Calculated properties

* beta-Sn [I41/amd, no. 141], +1.2% biaxial strain in the (100) plane: GGA-PBEsol electronic density of states near the Fermi level (within about 0.2 eV) 0.466 states/eV per atom, mean Fermi velocity ⟨vF⟩ 12.72 10⁵ m/s, polarization-averaged intraband plasma energy 9.095 eV, directionally averaged resistivity–mean free path product 8.338 10⁻¹⁶ Ω m², strain energy 0.026 meV per atom, mean biaxial stress (tension positive) 0.287 GPa
* osmium ruthenium phosphide (OsRuP4) [P2/m, no. 10], on the lattice of OsRuAs4: GGA-PBEsol min. optical phonon freq. at Γ (imag. as negative) 134.6 cm-1
* Ti-Mn-Ga compound TiMn2Ga [Fm-3m, no. 225], +1.2% biaxial strain in the (001) plane: DFT-LDA (remark: doubtful) electronic density of states near the Fermi level (within about 0.2 eV) 0.729 states/eV per atom, mean Fermi velocity ⟨vF⟩ 1.637 10⁵ m/s, spin polarization near EF -73.37 %, largest on-site spin moment 1.831 μ_B
* Al3AsInN3 [P3m1, no. 156]: r²SCAN cell parameter a 3.394 Å, lattice parameter c 11.44 Å, ρ 4.548 g/cc, ⟨dNN⟩ 1.996 Å
* yttrium copper oxide (YCuO2) [C2/m, no. 12]: GGA-PBEsol relative permittivity εr (electronic contribution, averaged over directions) 5.062, long-wavelength index of refraction (isotropic average) 2.250
* ordered AgAlTe0.5Se1.5 [C2, no. 5]: PET-MAD-S 1.6+D3(BJ) (machine-learned potential) B0 54 GPa
* NaHO [Cmc21]: evGW0@r²SCAN calculated minimum direct energy gap 7.394 eV
* cadmium hafnium fluoride (CdHfF6) [Fm-3m, no. 225], on the lattice of ZnHfF6: HSE (remark: doubtful: two programs disagree under PBEsol) calculated band gap 7.98 eV